Crystal; Case; Functional; Result
the gas-phase reaction Ti(nPr)Cl3 → TiCl3 + nPr; -; PBE0-D3(BJ); "initial-state Ti-C bond length for the ligand that is lost 2.019 angstrom; summed Wiberg-Mayer bond order to the departing ligand 0.94; relaxed force constant of the cleaved bond, before cleavage 208 N/m; total Bader charge of the departing ligand in the reactant complex -0.29 e; unrelaxed electronic dissociation energy 251 kJ/mol"
gas-phase reaction TiCl3(dmp) → TiCl3 + dmp; dmp: 3-dimethylaminopropyl; PBE0-D3(BJ); "initial-state Ti-C bond length for the ligand that is lost 2.091 angstrom; initial-state Ti-N bond length for the ligand that is lost 2.310 angstrom; summed Wiberg-Mayer bond order to the departing ligand 1.18; total Bader charge of the departing ligand in the reactant complex -0.25 e; unrelaxed electronic dissociation energy 377 kJ/mol"